Simulation summary

Compound, Symmetry, Theory, Result
trigonal GaGe2Te, "P-3m1, trigonal", "the study of doping limits (r2SCAN+rVV10, against HSE06's band edges)", p-type doping limit above the valence-band top -0.91 eV; n-type doping limit below the conduction-band bottom 0.00 eV
Li3SiSe4, P-1, "the study of doping limits (r2SCAN+rVV10, against HSE06's band edges)", p-type doping limit above the valence-band top 0.35 eV
tetragonal ordered Mg0.2Zn0.8Se, "I-4m2, tetragonal", "the study of doping limits (r2SCAN+rVV10, against HSE06's band edges)", p-type doping limit above the valence-band top -0.26 eV; n-type doping limit below the conduction-band bottom -0.04 eV; higher doping limit -0.04 eV
monoclinic ordered Mg0.5Zn0.5P2, "P21/c, monoclinic", "the study of doping limits (r2SCAN, against HSE06's band edges)", p-type doping limit above the valence-band top -0.43 eV; n-type doping limit below the conduction-band bottom -0.29 eV
tetragonal Ba2ZrSe2S2, "I4/mmm, tetragonal", "the study of doping limits (r2SCAN, against HSE06's band edges)", p-type doping limit above the valence-band top 0.22 eV; n-type doping limit below the conduction-band bottom -1.34 eV
cubic titanium nickel tin, "F-43m, cubic", "the study of doping limits (r2SCAN, against HSE06's band edges)", p-type doping limit above the valence-band top -0.23 eV; n-type doping limit below the conduction-band bottom -0.79 eV
orthorhombic ordered Ga0.25Al0.75P, "Pmn21, orthorhombic", "the study of doping limits (r2SCAN, against HSE06's band edges)", p-type doping limit above the valence-band top -0.41 eV; n-type doping limit below the conduction-band bottom -0.52 eV; higher doping limit -0.41 eV
cubic Zn4O(BO3)2, "F4132, cubic", "the study of doping limits (r2SCAN, against HSE06's band edges)", p-type doping limit above the valence-band top 1.64 eV; n-type doping limit below the conduction-band bottom -0.51 eV
monoclinic SrHgCd2GeS6, "Cc, monoclinic", "the study of doping limits (r2SCAN, against HSE06's band edges)", p-type doping limit above the valence-band top 1.08 eV; n-type doping limit below the conduction-band bottom 0.40 eV
orthorhombic strontium nickelate, "Pnma, orthorhombic", "the study of doping limits (r2SCAN, against HSE06's band edges)", p-type doping limit above the valence-band top 0.82 eV; n-type doping limit below the conduction-band bottom -0.35 eV
rhombohedral Ru4PoTe7, "R3, rhombohedral", "the study of doping limits (r2SCAN+rVV10, against HSE06's band edges)", p-type doping limit above the valence-band top -0.20 eV; n-type doping limit below the conduction-band bottom -1.45 eV
rhombohedral ordered CdTe0.5Se0.25S0.25, "R3m, rhombohedral", "the study of doping limits (r2SCAN+rVV10, against HSE06's band edges)", p-type doping limit above the valence-band top -0.36 eV; n-type doping limit below the conduction-band bottom -0.73 eV
rhombohedral ordered In1.5Ga0.5O3, "R3, rhombohedral", "the study of doping limits (r2SCAN, against HSE06's band edges)", p-type doping limit above the valence-band top 1.23 eV; n-type doping limit below the conduction-band bottom -1.59 eV
monoclinic AlSi23C23N, "Cm, monoclinic", "the study of doping limits (r2SCAN, against HSE06's band edges)", p-type doping limit above the valence-band top 1.11 eV; n-type doping limit below the conduction-band bottom 0.28 eV; lower doping limit 0.28 eV
triclinic ordered AgIn0.2Ga4.8Se8, "P1, triclinic", "the study of doping limits (r2SCAN+rVV10, against HSE06's band edges)", p-type doping limit above the valence-band top 0.55 eV; n-type doping limit below the conduction-band bottom 0.56 eV; lower doping limit 0.55 eV
trigonal LuSbBr3, "P-3, trigonal", "the study of doping limits (r2SCAN+rVV10, against HSE06's band edges)", p-type doping limit above the valence-band top -1.11 eV; n-type doping limit below the conduction-band bottom 0.05 eV
wurtzite gallium arsenide, -, "the study of doping limits (r2SCAN+rVV10, against HSE06's band edges)", p-type doping limit above the valence-band top -1.08 eV; n-type doping limit below the conduction-band bottom -0.13 eV
orthorhombic barium aluminum telluride (BaAl2Te4), "Cccm, orthorhombic", "the study of doping limits (r2SCAN+rVV10, against HSE06's band edges)", p-type doping limit above the valence-band top 0.13 eV; n-type doping limit below the conduction-band bottom -0.10 eV; higher doping limit 0.13 eV
monoclinic ordered Ag2AuIn1.5Ga1.5O6, "C2/m, monoclinic", "the study of doping limits (r2SCAN, against HSE06's band edges)", p-type doping limit above the valence-band top -0.88 eV; n-type doping limit below the conduction-band bottom 0.31 eV
HgSc2HfS6, C2/m, "the study of doping limits (r2SCAN, against HSE06's band edges)", p-type doping limit above the valence-band top 0.92 eV; n-type doping limit below the conduction-band bottom 0.87 eV; lower doping limit 0.87 eV
2H-WSeS, P63mc, "the study of doping limits (r2SCAN+rVV10, against HSE06's band edges)", p-type doping limit above the valence-band top -1.98 eV; n-type doping limit below the conduction-band bottom -0.98 eV
orthorhombic zinc beryllium selenide (ZnBeSe2), "Pmc21, orthorhombic", "the study of doping limits (r2SCAN+rVV10, against HSE06's band edges)", p-type doping limit above the valence-band top -0.79 eV; n-type doping limit below the conduction-band bottom 1.00 eV
trigonal beryllium tungsten nitride (Be4WN4), "P3m1, trigonal", "the study of doping limits (r2SCAN, against HSE06's band edges)", p-type doping limit above the valence-band top -0.27 eV
orthorhombic germanium monosulfide, "Pmmn, orthorhombic", "the study of doping limits (r2SCAN+rVV10, against HSE06's band edges)", p-type doping limit above the valence-band top -0.41 eV; n-type doping limit below the conduction-band bottom -0.34 eV